{"compound": "MgCu2SiSSe3", "space_group": "Cm", "system": "+1.6% biaxial strain in the (001) plane", "method": "PBEsol", "electron effective mass [electron masses]": 0.14}
{"compound": "γ-Ti3O5", "space_group": "C2/c", "system": "-3.6% axial strain in the [100] direction", "method": "GFN1-xTB (tight binding)", "density of states within about 0.4 eV of the Fermi level [states/eV per atom]": 1.370, "energy relative to the unstrained cell [meV/atom]": 6.381, "uniaxial stress, positive in tension [GPa]": -5.944}
{"compound": "HfTaCoSi2", "space_group": "I-4m2", "method": "LDA", "magnetic moment [μB per atom]": 0.00}
{"compound": "Ag3TeSe4", "space_group": "Cmmm", "system": "uniaxial [001] strain of +1%, laterally clamped", "method": "PBEsol", "energy relative to the unstrained cell [meV/atom]": 0.728, "uniaxial stress, positive in tension [GPa]": 1.078}